Simulation summary

Calculations on Hf4Zr4C4N (space group C2/m, monoclinic) with BEEF-vdW (remark: doubtful: it includes the strain energy of another functional's geometry) yield an energy of mixing from Hf8C4N and Zr8C4N in the R-3m structure of 0.369 meV/atom.